Calculated properties

* Zr$_2$NbMoC$_4$ (space group C2/m), neutral zirconium antisite on the niobium site (Zr$_\text{Nb}$), 32-atom cell: r2SCAN meta-GGA average DOS within approximately ±0.4 eV of the Fermi level 0.343 states/eV per atom
* Si$_2$CGe (space group P3m1), boron replacing carbon (B$_\text{C}$) (site 2 of 2), 12.5% B: DFT (PBEsol) average DOS within approximately ±0.4 eV of the Fermi level 0.152 states/eV per atom
* IrPdGe (space group P4/nmm): r2SCAN meta-GGA average DOS within approximately ±0.4 eV of the Fermi level 0.634 states/eV per atom
* C16 Zr2Ni (space group I4/mcm): DFT (PBE) average DOS within approximately ±0.4 eV of the Fermi level 1.174 states/eV per atom
* Ta2NbWAl12 (space group Pmmm): r2SCAN meta-GGA average DOS within approximately ±0.4 eV of the Fermi level 0.210 states/eV per atom
* FeCo$_2$Ni (space group P4/mmm), zinc replacing iron (Zn$_\text{Fe}$), 25% Zn: r2SCAN meta-GGA average DOS within approximately ±0.4 eV of the Fermi level 0.750 states/eV per atom, spin polarization near the Fermi level -64.01 %, M$_{tot}$ per cell 24.64 μB, largest local magnetic moment (spin contribution) 2.916 μB
* SnGe4Si (space group P3m1), neutral Ge-on-Si antisite, 24-atom cell: r2SCAN meta-GGA average DOS within approximately ±0.4 eV of the Fermi level 0.053 states/eV per atom
* Zr$_2$CN (space group R$\bar{3}$m), boron replacing carbon (B$_\text{C}$), 14.3% B: DFT (PBE) average DOS within approximately ±0.4 eV of the Fermi level 0.251 states/eV per atom
* LiPtGa$_2$ (space group Fm$\bar{3}$m), tin replacing gallium (Sn$_\text{Ga}$), 1 in 16: AM05 average DOS within approximately ±0.4 eV of the Fermi level 0.236 states/eV per atom
* TiWCu (space group P3m1), neutral copper antisite on the tungsten site (Cu$_\text{W}$), 27-atom cell: RPBE average DOS within approximately ±0.4 eV of the Fermi level 1.114 states/eV per atom
* Hf2Pd (space group I4/mmm), Zr substituting for Hf, 25% Zr: r2SCAN meta-GGA (remark: doubtful) average DOS within approximately ±0.4 eV of the Fermi level 0.635 states/eV per atom
* NbVN2 (space group P-6m2), Ta substituting for Nb, 25% Ta: WC average DOS within approximately ±0.4 eV of the Fermi level 0.210 states/eV per atom
* C15 SrPd$_2$: WC average DOS within approximately ±0.4 eV of the Fermi level 0.432 states/eV per atom
* Ni2GeSi (space group P21/m): DFT (PBEsol) average DOS within approximately ±0.4 eV of the Fermi level 0.297 states/eV per atom
* C15 CaPt$_2$: TPSS average DOS within approximately ±0.4 eV of the Fermi level 0.579 states/eV per atom
* Hf$_4$Ti$_2$C$_3$N$_3$ (space group C2/m): DFT (PBEsol) average DOS within approximately ±0.4 eV of the Fermi level 0.263 states/eV per atom
* HfZr$_5$N$_6$ (space group P$\bar{1}$): DFT (PBEsol) average DOS within approximately ±0.4 eV of the Fermi level 0.314 states/eV per atom
* Pt$_2$CoNiCu$_4$Al$_8$ (space group Fmm2): WC average DOS within approximately ±0.4 eV of the Fermi level 0.306 states/eV per atom
* osbornite (TiN), neutral titanium vacancy (V$_\text{Ti}$), 32-atom cell: DFT (PBEsol) average DOS within approximately ±0.4 eV of the Fermi level 0.410 states/eV per atom
* Au (space group Fm$\bar{3}$m), neutral interstitial hydrogen (H$_\text{i}$), 27-atom cell: PBE+D3 (remark: doubtful) average DOS within approximately ±0.4 eV of the Fermi level 0.299 states/eV per atom
* TiNb$_2$MoSi$_8$ (space group C222), bismuth replacing silicon (Bi$_\text{Si}$) (next to 1 Mo, 2 Nb, 9 Si and 2 Ti), 12.5% Bi: r2SCAN meta-GGA average DOS within approximately ±0.4 eV of the Fermi level 0.347 states/eV per atom
* Pt$_3$Ni$_5$Si$_4$ (space group P3m1), bismuth replacing silicon (Bi$_\text{Si}$) (next to 8 Ni and 3 Pt), 25% Bi: PW91 average DOS within approximately ±0.4 eV of the Fermi level 0.448 states/eV per atom
* Ni3RuGeSi (space group Pmn21): r2SCAN meta-GGA (remark: doubtful) average DOS within approximately ±0.4 eV of the Fermi level 0.560 states/eV per atom
* KTiO$_3$ (space group Pmm2), neutral interstitial hydrogen (H$_\text{i}$), 30-atom cell: SCAN average DOS within approximately ±0.4 eV of the Fermi level 0.366 states/eV per atom